First-principles data

CoNiB2 (Amm2) by revTPSS (remark: doubtful: it includes the strain energy of another functional's geometry) -> ΔH_f -0.4 eV atom⁻¹